B2GP-PLYP-D3(BJ)//ωB97X-D3(BJ) predicts that the gas-phase dissociative ionization e⁻ + P(NEt2)2(OH) → P(NEt2)(OH)⁺ + NEt2 + 2 e⁻ (remark: not checked against measurements) has a thermochemical threshold Eth(0 K) of 8.71 eV.
r2SCAN predicts that the Si_Ga-Be_Ga complex in gallium(III) nitride (GaN) (in the q = 0 charge state) has a Bader charge of one Ga atom 3.9 Å from the defect center of 1.61 e, a Ga Bader charge averaged over 2 atoms located 4.5 Å from the center of the defect of 1.60 e and a Ga Bader charge averaged over 2 atoms located 4.6 Å from the center of the defect of 1.61 e.
harmonic transition-state theory on optB88-vdW//rev-vdW-DF2 gives the surface step BH2OC(CF3)(CHC(CF3)(O))* → BHOC(CF3)(CHC(CF3)(O))* + H* on the Ir(111) surface (remark: the same calculation in rev-vdW-DF2 missed its lab check on barriers; a bond is so stretched that an adsorbate may be little more than its pieces; a lower, chelated state may have been missed; the path may not begin at the reactant's pose; no saddle was found on the path) a log10(k1/s⁻¹), forward step, T = 200 °C of 12.9, a log10(k1/s⁻¹), forward step, T = 300 °C of 13.0 and a log10(k1/s⁻¹), forward step, T = 400 °C of 13.1.
r2SCAN gives the H_i-B_In complex in indium(III) phosphide (InP) (charge -1, C3v symmetry, local vibrational mode: the 3rd highest of 7 found about its light atoms, 2-fold degenerate) (remark: the defect has a further local mode, which wasn't calculated) a fraction of the mode's kinetic energy localized on the defect's B atom of 0.81, a fraction of the mode's kinetic energy on a P atom 2.07 Å from the defect's B atom (largest fraction among 3 such atoms) of 0.06, a 2nd largest fractional contribution to the mode kinetic energy among the 3 P neighbours 2.07 Å away from the B of the defect of 0.06 and a mode KE fraction on one P at 2.07 Å from defect B (3rd highest of 3 values) of 0.06.
r2SCAN on HSE06 geometries predicts that vanadium substituting for Ti in tetragonal strontium titanium oxide (charge -1, spin 1, about C1 symmetry, nucleus: Ti with 6 O at 1.84 to 2.04 Å, 3.85 Å from the atom with the most spin) (remark: not checked against measurements; some of the distortion may be the host's own) has a CQ(⁴⁷Ti) of -10.8 MHz.
HISS predicts that the H_i-F_O complex in HZO (HfZrO4) (Pc) (on the O sublattice with 1 Hf and 2 Zr neighbours, average bond length 2.11 Å, total magnetization 1 μB for q = -1 and 0 μB for q = -2) (remark: one charge is never the lowest (negative U); one vibration describes it poorly; the host also self-traps holes; from an extrapolated curve; such barriers missed their lab check, and real ones can be far lower) has an activation barrier for capture of a hole at charge -2, Marcus model of 1.92 eV.
harmonic transition-state theory on optB88-vdW//rev-vdW-DF2 predicts that the reaction Ti(CH2)Cl3* → TiCl3* + CH2* on Si/Ti-terminated C54-TiSi2(131) (axes a < b < c) (remark: the same calculation in rev-vdW-DF2 missed its lab check on barriers) has a log10(k1/s⁻¹), forward step, T = 200 °C of 6.9, a log10(k1/s⁻¹), forward step, T = 300 °C of 7.9, a log10(k1/s⁻¹), forward step, T = 400 °C of 8.6 and a log10(k_rev/s⁻¹) at 300 °C, per site at unit coverages of 1.8.
binary-encounter-Bethe (BEB) theory on G0W0 levels//ωB97X-D3(BJ) gives gaseous MoO2Cl2(AsH3) (name: (arsine)dichlorodioxomolybdenum) (remark: not checked against measurements) a total electron-impact ionization cross section Q_ion(12 eV) of 0.270 Å², a total electron-impact ionization cross section Q_ion(15 eV) of 2.25 Å², a total electron-impact ionization cross section Q_ion(20 eV) of 6.80 Å², a total electron-impact ionization cross section Q_ion(30 eV) of 12.9 Å², a total electron-impact ionization cross section Q_ion(50 eV) of 17.8 Å² and a total electron-impact ionization cross section Q_ion(70 eV) of 18.9 Å².
ωB97M-V//ωB97X-D3(BJ) predicts that the gas-phase ligand exchange Hf(N(CH3)2)3Cp + Al(CH3)3 → Hf(N(CH3)2)2(CH3)Cp + Al(N(CH3)2)(CH3)2 (remark: not checked against measurements; the saddle lies below the separated products; part of the path wasn't followed, so the barrier may be higher) has a H(TS) − ΣH(isolated reactants) at 298 K for the singlet path of -24.6 kJ/mol.
PBEsol ΔSCF on r2SCAN geometries predicts that the N_O-Ga_Zr complex in monoclinic zirconium oxide (P21/c) (charge +2, on the O site with 3 Zr at 2.05 to 2.16 Å, atom: Ga with 4 O at 1.89 to 1.99 Å and 1 N at 1.91 Å, part of the defect) (remark: such values missed their lab check, which had only other elements) has a Ga 2p XPS chemical shift vs. Ga on the Zr site (q = -1) of 0.50 eV.
r2SCAN gives an O atom (bonded to 1 In and 2 Ga; 2.86 Å from the defect) at an O vacancy (charge +2; the missing O was bonded to 2 In, 1 Ga and 1 Zn; nearest metals Zn at 2.3 Å, In at 2.5 Å, In at 2.7 Å, Ga at 2.9 Å and In at 3.1 Å) in In-Ga-Zn oxide (amorphous, 3:1:1 metal atomic ratio) (remark: such values missed their lab check; a learned potential made the glass) a ¹⁷O NMR quadrupolar coupling parameter C_Q of 5.24 MHz and an asymmetry ηQ of the quadrupole coupling tensor of 0.27.
DD-PBE0 on HSE06 geometries predicts that Y on Hf's site in HfO2 (Pca21) (charge +1, spin 1, about C1 symmetry, nucleus: Hf with 7 O at 2.05 to 2.21 Å, 4.2 Å from the atom with the most spin) (remark: a lower, rearranged state exists; the defect's images may have set the spin's place; the electron may be partly the host's own) has an integrated spin magnetization in the atom's Voronoi volume of -0.018 electrons.
r2SCAN ΔSCF on r2SCAN+rVV10 geometries predicts that a C atom (in a molecule with no bond to the surface; bonded to H, O and 2 C) of intact adsorbed iPrOH on amorphous Si3N4 bearing 4.3 NH2 groups and 4.3 NH groups per square nanometer (0.86 nm⁻² coverage) (remark: its lab check passed, but had no case like this; one small patch, and a learned potential made the glass; the surface is metastable, as it has a lower form) has a C 1s binding energy (referenced to the vacuum level of the adsorbate-free surface, calibrated to one measured line) of 290.78 eV.
HSE06 predicts that hydrogen interstitial close to the amorphous La2O3/amorphous HfO2 interface (z = 0.1 Å into a-La2O3 (z = 0 at interface 1), nearest bonded atoms 1 O at q = +1, 1 Hf and 2 La at q = -1) (remark: one site in one model; the H stays a proton, with its electrons on the stack's own atoms; this method missed its lab check) has an effective U for charge state 0 of -2.18 eV.
r2SCAN predicts that NiGe (Pnma) (MnP-type structure, axes b < a < c, in shear on (010) along [001], other stresses relaxed) (remark: this method missed its lab check) has a τ_ideal (true shear stress, first peak) of 5.14 GPa and a theoretical shear strength normalised by the shear modulus of 0.062.
r2SCAN gives an extra W atom in amorphous HfO2 (charge +5, Fermi level at mid-gap, mean over cells' lowest sites) (remark: not checked against measurements; a learned potential made the glass) a solution energy with respect to elemental bulk W of 1.32 eV and a solution energy referenced to the isolated W atom of -6.60 eV.
PBEsol predicts that one cobalt adatom on a 1×1 commensurate tungsten overlayer two atomic layers thick on Mo(110) (remark: the same calculation in r2SCAN+rVV10 missed its lab check on metal adatoms; functionals disagree on its spin; the added element's arrangement is assumed) has an adatom adsorption energy E_ads (gas-phase atom as zero, negative if bound) of -5.418 eV.
r2SCAN+rVV10 predicts that the reaction Si-O + H2S → Si-SH + H-O of one molecule with one Si-O bond in organosilicate glass (SiCOH) with CH2 as a quarter of its bridges (modelled as Si32C16O48H32) (at one 1.64 Å bond picked for a low transition state, with the attacked Si bonded to 3 O and 1 C, and the leaving O to 2 Si at an angle of 135° to the bond, before the molecule comes) (remark: the glass is a bond-switching model) has a net Bader charge of the silicon atom under attack of 3.15 e and a Bader charge on the leaving O atom of -1.64 e.
r2SCAN predicts that W_C in 4H-silicon carbide (P63mc) (4H polytype, off-site W_C(h) resembling W_i next to V_C, charge state +3, 1 unpaired electron) has a length of each of the 2 shortest W–C contacts, counting neighbors of W and of its unrelaxed position of 2.17 angstrom, a W–C stretching force constant for the 2 nearest C atoms among the neighbors of W and of its initial site of 11.2 eV/Å², a distance r(W–Si) to the nearest Si (counting atoms neighbouring W or its initial position) of 2.24 angstrom, a W–Si stretching force constant for the nearest Si among the neighbors of W and of its initial site of 20.0 eV/Å², an interatomic distance from W to each of its 2nd to 3rd nearest Si among the neighbours of W and of its original site of 2.36 angstrom and a k_stretch(W–Si) for the 2nd–3rd nearest Si neighbouring W or its starting site of 12.7 eV/Å².
PBEsol + Kubo-Greenwood predicts that tungsten atoms randomly occupying aluminum lattice sites in nickel monoaluminide (NiAl) (Pm-3m) (6% of Al sites, equivalent to 2.8 per 100 total lattice sites, no thermal vibrations, isotropic average) has a residual electrical resistivity of 47.8 μΩ·cm and a residual resistivity per unit defect concentration of 17 μΩ cm per % of sites.
PW6B95-D3(BJ)//ωB97X-D3(BJ) gives the oxidative addition reaction CoCl2 + CH3OH → CoH(CH3O)Cl2 in the gas phase (remark: the same calculation in ωB97M-V missed its lab check on transition metals' reaction enthalpies; a species has a lower, rearranged form; a species is a high-lying doublet, not what would really form) an enthalpy of reaction at 298 K of 219.6 kJ/mol.
HSE06 ΔSCF on r2SCAN+rVV10 geometries predicts that a surface Ge atom (bonded to H and 2 Ge, and to O of the adsorbate; 1.5 Å below the adsorbate-free surface's top heavy atom) beside reacted O2 (inserted into a surface Ge-Ge bond) on Ge(100)-(2×1) slab with one OH at the same end of every dimer in a row and one H at the opposite end (0.78 nm⁻² coverage) (remark: a 3p hole stands in for the 3d one; other products may be lower) has a Ge 3d5/2 binding energy (referenced to the vacuum level of the adsorbate-free surface, calibrated to one measured line) of 34.59 eV and a germanium 3d5/2 core-electron binding energy shift (ΔCEBE) from the same level in the substrate of 0.64 eV.
transition-state theory on rev-vdW-DF2//r2SCAN+rVV10 gives the reaction Si3H8(g) → SiH(SiH3)2* + H* (dissociative adsorption; SiH(SiH3)2 goes to the Si adatom and H to the Si rest atom) at an adatom and the nearest rest atom (bare Si and bare Si) on clean Si(111)-2×2, adatom reconstruction (lateral cell size 1.54 nm²) (remark: r2SCAN+rVV10 missed its lab check on barriers) a common logarithm of the reaction rate in s⁻¹ per open site under 1 Torr of reactant gas at 400 °C of 0.7, a common logarithm of the reaction rate in s⁻¹ per open site under 1 Torr of reactant gas at 600 °C of 0.9, a common logarithm of the reaction rate in s⁻¹ per open site under 1 Torr of reactant gas at 800 °C of 1.1, a common logarithm of the reaction rate in s⁻¹ per open site under 1 Torr of reactant gas at 1000 °C of 1.3, a log10(kf/s⁻¹) at 400 °C starting from the adsorbed pre-reaction complex of 8.1 and a log10(kf/s⁻¹) at 600 °C starting from the adsorbed pre-reaction complex of 9.0.
r2SCAN gives an H atom (of a hydroxyl; nearest O at 0.992 and 1.59 Å; its O has Zn at 2.01 Å (which has 4 O), Zn at 2.04 Å (4 O), Zn at 2.11 Å (4 O)) at interstitial H (charge -1; as a hydroxyl; nearest metals Zn at 2.4 Å, Ga at 2.4 Å, Zn at 2.5 Å, Zn at 2.7 Å and Zn at 2.7 Å) in amorphous Ga-Zn-O with Ga:Zn = 1:5 (remark: such values missed their lab check, which had only other elements; a learned potential made the glass; metals trap two of the electrons, and in HSE06 such forms are almost never as stable as charge +1; includes a lasting rearrangement of the glass) a nuclear quadrupole coupling constant C_Q of ²H of 0.202 MHz and an asymmetry ηQ of the quadrupole coupling tensor of 0.01.
r2SCAN+rVV10 predicts that the reaction HF(g) → F(surface) + 1/2 H2(g) on F adsorbed on clean HfN(100), coverage 2.5 nm⁻² (A = 0.81 nm² per surface cell) (remark: not checked against measurements) has an average ΔE of reaction over the coverage range from zero to the present coverage of -2.71 eV.
optB86b-vdW predicts that a stack of 3 MoS2 monolayers arranged AbA, BcB, CaC from bottom to top (stacking order: bottom → top, anions: uppercase) (remark: not checked against measurements; this method probably binds layers somewhat too strongly) has an interlayer binding energy Eb per interface of 25.18 meV/Å².
HISS predicts that V_In near the Al2O3/In0.5Ga0.5As(110) interface (7.0 Å into In0.5Ga0.5As from interface 2, lower (110) face of In0.5Ga0.5As against Al2O3, site bonded to 4 As) (remark: one site in one model; the defect moves or rebonds away from this site; the same calculation in HSE06 missed its lab check) has an effective U for charge state +2 of -0.47 eV, an effective U for charge state +1 of 0.65 eV and an effective U for charge state 0 of -0.20 eV.
r2SCAN + T-matrix gives La_Zn in zinc(II) oxide (ZnO) (in the q = +1 charge state) (remark: not checked against measurements; the defect's scattering is probably a little low; a charged defect's resonance can depend on the cell's size) a lowest resonance frequency in phonon scattering from the phase shifts, including broad resonances of 1.6 THz.
LAK on r2SCAN geometries gives a Ga atom (with a share of the trapped electrons; neighbours O at 1.88, 1.93 and 2.01 Å; nearest metal Zn at 2.54 Å; 1.52 Å from the defect) at an O vacancy (charge 0; the missing O was bonded to 1 In, 2 Ga and 1 Zn; nearest metals Ga at 1.5 Å, Zn at 1.8 Å, In at 2.3 Å, Ga at 2.8 Å and Zn at 3.1 Å) in In-Ga-Zn oxide (amorphous, 1:4:1 metal atomic ratio) (remark: such values missed their lab check; a learned potential made the glass) a ⁷¹Ga quadrupole coupling C_Q (eQV_zz/h) of -27.8 MHz and an asymmetry ηQ of the quadrupole coupling tensor of 0.45.
r2SCAN-D4//ωB97X-D3(BJ) predicts that the gas-phase dissociative ionization e⁻ + VCp(OH) → V(OH) + Cp⁺ + 2 e⁻ (remark: not checked against measurements) has a thermochemical threshold Eth(0 K) of 12.65 eV.
r2SCAN predicts that an O atom (bonded to 2 In and 3 Zn at 2.07 to 2.31 Å) in amorphous In-Zn-O with In:Zn = 1:2 (quenched, defect-free, sample ID 4) (remark: such values missed their lab check; a learned potential made the glass) has a ¹⁷O NMR quadrupolar coupling parameter C_Q of 2.63 MHz and an asymmetry ηQ of the quadrupole coupling tensor of 0.38.
LAK on r2SCAN geometries gives an O atom (bonded to 1 Ga and 2 Zn; 3.14 Å from the defect) at an O vacancy with one H 2.2 Å away (charge -1; as H on metal; the missing O was bonded to 1 Ga and 2 Zn; the metals nearest to the vacant site are Zn at 1.6 Å, Ga at 1.7 Å, Zn at 1.7 Å, Zn at 2.7 Å and Zn at 3.3 Å) in InGaZnO4 (amorphous) (remark: such values missed their lab check; a learned potential made the glass; it may ionize in a larger cell; metals trap two of the electrons, and in HSE06 such forms are almost never as stable as charge +1) a ¹⁷O NMR quadrupolar coupling parameter C_Q of 3.86 MHz.